With GGA-PBEsol, we obtain for NbRh3 (P63/mmc, #194) (remark: not checked against measurements) a ρλ along the a axis at constant λ of 9.87 ×10⁻¹⁶ Ω m², a ρ₀λ product along c (constant mean free path approximation) of 7.99 ×10⁻¹⁶ Ω m² and a directionally averaged resistivity–mean free path product, constant-λ approximation of 9.15 ×10⁻¹⁶ Ω m². With r²SCAN, we obtain for ScNiGe (Pnma, #62) (relaxed using the r2SCAN functional, b the shortest axis and c the longest) a ρλ along the a axis at constant λ of 19.8 ×10⁻¹⁶ Ω m², a ρ₀λ product along b (constant mean free path approximation) of 10.4 ×10⁻¹⁶ Ω m², a ρ₀λ product along c (constant mean free path approximation) of 30.3 ×10⁻¹⁶ Ω m² and a product of bulk resistivity and electron mean free path ρ_0λ (constant λ, conductivity averaged over directions) of 16.7 ×10⁻¹⁶ Ω m². Calculations on Ta5N6 (P63/mcm, #193) (r2SCAN lattice parameters and atomic positions) with GGA-PBEsol yield a ρλ along the a axis at constant λ of 20.9 ×10⁻¹⁶ Ω m², a ρ₀λ product along c (constant mean free path approximation) of 13.4 ×10⁻¹⁶ Ω m² and a product of bulk resistivity and electron mean free path ρ_0λ (constant λ, conductivity averaged over directions) of 17.6 ×10⁻¹⁶ Ω m². Calculations on Mg (Im-3m, #229) with r2SCAN+SOC (remark: not checked against measurements; the lattice has imaginary phonons at 295 K in one or more functionals) yield a ρ₀ × λ, isotropic constant electron mean free path of 9.12 ×10⁻¹⁶ Ω m². Calculations on LiSnS2 (R-3m, #166) (r2SCAN lattice parameters and atomic positions) with HSE (remark: the lattice has imaginary phonons at 295 K in one or more functionals) yield a ρλ along the a axis at constant λ of 19.3 ×10⁻¹⁶ Ω m², a ρ₀λ product along c (constant mean free path approximation) of 24.4 ×10⁻¹⁶ Ω m² and a product of bulk resistivity and electron mean free path ρ_0λ (constant λ, conductivity averaged over directions) of 20.7 ×10⁻¹⁶ Ω m². With TASK, we obtain for L12-ordered CuAu3 (remark: not checked against measurements) a ρ₀ × λ, isotropic constant electron mean free path of 9.81 ×10⁻¹⁶ Ω m². Calculations on YIr2Si2 (P4/nmm) (r2SCAN structure) with r2SCAN+SOC yield a ρλ along the a axis at constant λ of 12.5 ×10⁻¹⁶ Ω m², a ρ₀λ product along c (constant mean free path approximation) of 37.7 ×10⁻¹⁶ Ω m² and a product of bulk resistivity and electron mean free path ρ_0λ (constant λ, conductivity averaged over directions) of 16.1 ×10⁻¹⁶ Ω m². Calculations on SrZn5 (Pnma) (r2SCAN structure, axes b < c < a) with r²SCAN yield a ρλ along the a axis at constant λ of 19.9 ×10⁻¹⁶ Ω m², a ρ₀λ product along b (constant mean free path approximation) of 19.5 ×10⁻¹⁶ Ω m², a ρ₀λ product along c (constant mean free path approximation) of 19.6 ×10⁻¹⁶ Ω m² and a product of bulk resistivity and electron mean free path ρ_0λ (constant λ, conductivity averaged over directions) of 19.7 ×10⁻¹⁶ Ω m². Calculations on BaPt (P63/mmc) (r2SCAN structure) with r2SCAN+SOC yield a ρλ along the a axis at constant λ of 56.2 ×10⁻¹⁶ Ω m², a ρ₀λ product along c (constant mean free path approximation) of 52.1 ×10⁻¹⁶ Ω m² and a product of bulk resistivity and electron mean free path ρ_0λ (constant λ, conductivity averaged over directions) of 54.8 ×10⁻¹⁶ Ω m². With GGA-PBEsol, we obtain for Hf5CuPb3 (P63/mcm, #193) (r2SCAN lattice parameters and atomic positions) a ρλ along the a axis at constant λ of 37.7 ×10⁻¹⁶ Ω m², a ρ₀λ product along c (constant mean free path approximation) of 9.51 ×10⁻¹⁶ Ω m² and a product of bulk resistivity and electron mean free path ρ_0λ (constant λ, conductivity averaged over directions) of 19.0 ×10⁻¹⁶ Ω m². Calculations on Lu5Au2Te2 (Cmce, #64) (crystal structure from r²SCAN, cell edges b, c, a in order of increasing length) with HSE (remark: without dispersion, so weakly bound layers or chains may lie too far apart) yield a ρλ along the a axis at constant λ of 105 ×10⁻¹⁶ Ω m², a ρ₀λ product along b (constant mean free path approximation) of 32.6 ×10⁻¹⁶ Ω m², a ρ₀λ product along c (constant mean free path approximation) of 27.1 ×10⁻¹⁶ Ω m² and a product of bulk resistivity and electron mean free path ρ_0λ (constant λ, conductivity averaged over directions) of 38.9 ×10⁻¹⁶ Ω m². With HSE, we obtain for Ca3Ir4Si4 (I-43m) (r2SCAN structure) a ρ₀ × λ, isotropic constant electron mean free path of 30.9 ×10⁻¹⁶ Ω m². With HSE, we obtain for Y3Ag3Ga8 (Immm) (r2SCAN structure, axes a < b < c) a ρλ along the a axis at constant λ of 28.6 ×10⁻¹⁶ Ω m², a ρ₀λ product along b (constant mean free path approximation) of 50.5 ×10⁻¹⁶ Ω m², a ρ₀λ product along c (constant mean free path approximation) of 30.5 ×10⁻¹⁶ Ω m² and a product of bulk resistivity and electron mean free path ρ_0λ (constant λ, conductivity averaged over directions) of 34.3 ×10⁻¹⁶ Ω m². Calculations on W3Ni2N (P4132, #213) (r2SCAN lattice parameters and atomic positions) with HSE yield a ρ₀ × λ, isotropic constant electron mean free path of 40.2 ×10⁻¹⁶ Ω m². With r2SCAN+SOC, we obtain for ZrAu4 (Pnma, #62) (relaxed using the r2SCAN functional, b the shortest axis and c the longest) a ρλ along the a axis at constant λ of 24.6 ×10⁻¹⁶ Ω m², a ρ₀λ product along b (constant mean free path approximation) of 15.6 ×10⁻¹⁶ Ω m², a ρ₀λ product along c (constant mean free path approximation) of 35.2 ×10⁻¹⁶ Ω m² and a product of bulk resistivity and electron mean free path ρ_0λ (constant λ, conductivity averaged over directions) of 22.5 ×10⁻¹⁶ Ω m². Calculations on AlB2-type ScB2 with HSE (remark: not checked against measurements) yield a ρλ along the a axis at constant λ of 11.0 ×10⁻¹⁶ Ω m², a ρ₀λ product along c (constant mean free path approximation) of 12.6 ×10⁻¹⁶ Ω m² and a directionally averaged resistivity–mean free path product, constant-λ approximation of 11.5 ×10⁻¹⁶ Ω m². With r2SCAN+SOC, we obtain for L12 ScIr3 (Pm-3m) (remark: not checked against measurements) a ρ₀ × λ, isotropic constant electron mean free path of 6.98 ×10⁻¹⁶ Ω m². With RPBE, we obtain for CaZn5 (P6/mmm, #191) (remark: not checked against measurements) a ρλ along the a axis at constant λ of 12.8 ×10⁻¹⁶ Ω m², a ρ₀λ product along c (constant mean free path approximation) of 10.9 ×10⁻¹⁶ Ω m² and a directionally averaged resistivity–mean free path product, constant-λ approximation of 12.1 ×10⁻¹⁶ Ω m². With HSE, we obtain for half-Heusler MgNiSb (F-43m, #216) (remark: not checked against measurements) a ρ₀ × λ, isotropic constant electron mean free path of 10.4 ×10⁻¹⁶ Ω m². Calculations on LaNi2Si (R-3m, #166) (r2SCAN lattice parameters and atomic positions) with HSE yield a ρλ along the a axis at constant λ of 9.25 ×10⁻¹⁶ Ω m², a ρ₀λ product along c (constant mean free path approximation) of 25.5 ×10⁻¹⁶ Ω m² and a product of bulk resistivity and electron mean free path ρ_0λ (constant λ, conductivity averaged over directions) of 11.7 ×10⁻¹⁶ Ω m². With r2SCAN+SOC, we obtain for L12 TiIr3 (remark: not checked against measurements) a ρ₀ × λ, isotropic constant electron mean free path of 8.63 ×10⁻¹⁶ Ω m². Calculations on Hf2Ni2Sn (P4/mbm, #127) (r2SCAN lattice parameters and atomic positions) with r2SCAN+SOC yield a ρλ along the a axis at constant λ of 40.8 ×10⁻¹⁶ Ω m², a ρ₀λ product along c (constant mean free path approximation) of 8.00 ×10⁻¹⁶ Ω m² and a product of bulk resistivity and electron mean free path ρ_0λ (constant λ, conductivity averaged over directions) of 17.2 ×10⁻¹⁶ Ω m². Calculations on LaCuSi (P63/mmc, #194) (r2SCAN lattice parameters and atomic positions) with r²SCAN yield a ρλ along the a axis at constant λ of 31.5 ×10⁻¹⁶ Ω m², a ρ₀λ product along c (constant mean free path approximation) of 73.7 ×10⁻¹⁶ Ω m² and a product of bulk resistivity and electron mean free path ρ_0λ (constant λ, conductivity averaged over directions) of 38.9 ×10⁻¹⁶ Ω m². With r2SCAN+SOC, we obtain for SrAg2Si2 (I4/mmm) (remark: not checked against measurements) a ρλ along the a axis at constant λ of 17.5 ×10⁻¹⁶ Ω m², a ρ₀λ product along c (constant mean free path approximation) of 12.5 ×10⁻¹⁶ Ω m² and a directionally averaged resistivity–mean free path product, constant-λ approximation of 15.4 ×10⁻¹⁶ Ω m².